Formula  Space group  System  Method  Remark  Result
ZnPt<sub>3</sub>La<sub>4</sub>  Pmm2  neutral vacancy on the lanthanum sublattice (V<sub>La</sub>) (next to 3 Pt and 4 Zn), 32-site supercell  SOGGA  -  density of states within about 0.4 eV of the Fermi level 0.801 states/eV per atom
Ni3AuO  Pm-3m  Ga substituting for Au, 1 in 7  r2SCAN  -  density of states within about 0.4 eV of the Fermi level 0.988 states/eV per atom
Ru<sub>2</sub>LaMgGe<sub>2</sub>  P4mm  nickel on the ruthenium site (Ni<sub>Ru</sub>), substitution level 1/8  r2SCAN  -  density of states within about 0.4 eV of the Fermi level 0.459 states/eV per atom
UNCl  P4/nmm  -  PBEsol  doubtful  density of states within about 0.4 eV of the Fermi level 1.630 states/eV per atom; spin polarisation near the Fermi level 94.29 %
Y<sub>6</sub>GeTe<sub>3</sub>Se<sub>2</sub>  C2/m  chlorine on the tellurium site (Cl<sub>Te</sub>) (site 1 of 2), substitution level 1/9  N12  -  density of states within about 0.4 eV of the Fermi level 0.426 states/eV per atom
Hf6NiTe2  P31m  neutral Te interstitial, 27-atom cell  HSE06  -  density of states within about 0.4 eV of the Fermi level 0.549 states/eV per atom
CoRuMnV  F-43m  tungsten on the manganese site (W<sub>Mn</sub>), substitution level 1/8  r2SCAN  doubtful  density of states within about 0.4 eV of the Fermi level 0.562 states/eV per atom; spin polarisation near the Fermi level 49.00 %; largest spin moment on one atom 3.626 μB
L12 PdCu3  Pm-3m  Au substituting for Cu, 16.7% Au  LDA (VWN)  -  density of states within about 0.4 eV of the Fermi level 0.342 states/eV per atom
ZnPtSc  P31m  neutral vacancy on the zinc sublattice (V<sub>Zn</sub>), 27-site supercell  PBEsol  -  density of states within about 0.4 eV of the Fermi level 0.660 states/eV per atom
Au<sub>2</sub>YMg  P6<sub>3</sub>/mmc  silver on the magnesium site (Ag<sub>Mg</sub>), substitution level 1/8  r2SCAN  -  density of states within about 0.4 eV of the Fermi level 0.504 states/eV per atom
La2Cu2O5  Pbam  Nb substituting for La, 1 in 8  PBEsol  -  density of states within about 0.4 eV of the Fermi level 0.230 states/eV per atom
Zr<sub>7</sub>As<sub>4</sub>  P-1  -  r2SCAN+SOC  -  density of states within about 0.4 eV of the Fermi level 0.629 states/eV per atom
Nb3Au  Pm-3n  V substituting for Nb, 4.17% V  r2SCAN  -  density of states within about 0.4 eV of the Fermi level 1.084 states/eV per atom; spin polarisation near the Fermi level 5.55 %; net spin moment of the cell 6.212 μB; largest spin moment on one atom 1.548 μB
Pd<sub>3</sub>Ba<sub>8</sub>P  R-3m  selenium on the phosphorus site (Se<sub>P</sub>), substitution level 1/4  HSE06  -  density of states within about 0.4 eV of the Fermi level 0.645 states/eV per atom
Ca2Zn3Al  P63/mmc  -  OFR2  -  density of states within about 0.4 eV of the Fermi level 0.381 states/eV per atom
NbScGe  I4/mmm  neutral germanium on the scandium site (Ge<sub>Sc</sub>), 30-site supercell  PBEsol  -  density of states within about 0.4 eV of the Fermi level 0.765 states/eV per atom
PtZr<sub>2</sub>Si<sub>2</sub>  Immm  -  HSE06  -  density of states within about 0.4 eV of the Fermi level 0.419 states/eV per atom
VNbO4  C2/m  -  AM05  -  density of states within about 0.4 eV of the Fermi level 0.490 states/eV per atom; spin polarisation near the Fermi level 97.59 %; largest spin moment on one atom 1.735 μB
Au<sub>2</sub>Pd<sub>2</sub>Lu  C2/m  -  BEEF-vdW  -  density of states within about 0.4 eV of the Fermi level 0.446 states/eV per atom
CuPt<sub>5</sub>PdCo<sub>4</sub>Fe  Pm  -  r2SCAN+rVV10  -  density of states within about 0.4 eV of the Fermi level 0.711 states/eV per atom; spin polarisation near the Fermi level -56.63 %; largest spin moment on one atom 3.350 μB
FeRuY<sub>2</sub>Si<sub>2</sub>  P-4m2  lead on the silicon site (Pb<sub>Si</sub>), substitution level 1/8  LDA  -  density of states within about 0.4 eV of the Fermi level 0.810 states/eV per atom
InPt<sub>4</sub>Ba  F-43m  neutral vacancy on the platinum sublattice (V<sub>Pt</sub>), 24-site supercell  HSEsol  -  density of states within about 0.4 eV of the Fermi level 0.327 states/eV per atom
Sr2MgAu4In3  C222  -  HSE06  -  density of states within about 0.4 eV of the Fermi level 0.429 states/eV per atom
NiPt<sub>7</sub>  Fm-3m  neutral interstitial oxygen (O<sub>i</sub>), 32-site supercell  HSE06  doubtful: the cells may be in different spin or electronic states, so their differences needn't come from the stated change  density of states within about 0.4 eV of the Fermi level 0.674 states/eV per atom; spin polarisation near the Fermi level -13.59 %; net spin moment of the cell 12.23 μB; largest spin moment on one atom 1.520 μB